DFT results

Crystal & System & Functional & Remark & Result \\
\hline
Tl-doped Ge (Fd-3m, 3.12 at.% substitutional Tl, 1.4×10²¹ cm⁻³) & neutral dopants arranged periodically, fixed undoped r2SCAN cell, without spin-orbit interaction, E$_c$ evaluated at L & TASK on r2SCAN geometries & the same calculation in HSE06 missed its lab check & band-filling shift of the absorption edge for as many holes in the rigid bands of the dopant-free host 0.974 eV; plasma effective mass of holes (undoped host, rigid bands, same carrier density) 0.297 m_0; bare plasma energy for the same number of holes in the rigid bands of the undoped host 2.52 eV \\
the reaction Mo(CH2CHCHCH2)2* → Mo(CH2CHCHCH2)(CH2CHCHCH)* + H* on Mo(110) & - & harmonic transition-state theory on optB88-vdW//rev-vdW-DF2 & the same calculation in rev-vdW-DF2 missed its lab check on barriers; the barrier may be far too high, as the path may not begin at the reactant's lowest pose & log10 of the forward rate coefficient in s⁻¹ at 200 °C 4.1; log10 of the forward rate coefficient in s⁻¹ at 300 °C 5.7; log10 of the forward rate coefficient in s⁻¹ at 400 °C 6.8; lg(k$_{rev}$/s⁻¹) at 300 °C, site-normalised, unit coverages 1.8 \\
a-SiBCN containing 8 at.% H (Si$_{28}$B$_{24}$N$_{54}$C$_8$H$_{10}$ cell) & one triplet O2 molecule & transition-state theory on rev-vdW-DF2 on r2SCAN+rVV10 geometries & not checked against measurements; the glass is a bond-switching model; the search can miss sites where the gas takes an electron or reacts; for the intact gas, which may also react with the glass; may be too low, as a cell with no path isn't counted; uncertain by an order of magnitude or more; a real film may be far more permeable; in some cells another electronic state may be lower, or the gas reacts beyond the saddle, or counted from a lower form of the glass, or the gas is partly an ion, which semilocal DFT favours, or some of the gas's spin passes to the glass & common logarithm of the infinite-dilution permeability in mol m⁻¹ s⁻¹ Pa⁻¹ at T = 200 °C (median of 4 supercells) -28.2; common logarithm of the infinite-dilution permeability in mol m⁻¹ s⁻¹ Pa⁻¹ at T = 400 °C (median of 4 supercells) -24.3 \\
unsupported (100) nanosheet comprising 10 cationic layers of t-ZrO$_2$ (P42/nmc) & orientation given in the axes of a 3.6 × 3.6 × 5.2 Å cell, both faces clean & one-shot HSE06 on r2SCAN+rVV10 orbitals and geometries & not checked against measurements; it may have no barrier to the lower form; only metastable; the k-mesh can miss a band edge & mean electron affinity χ of the two faces, referenced to the bulk conduction band minimum 1.94 eV \\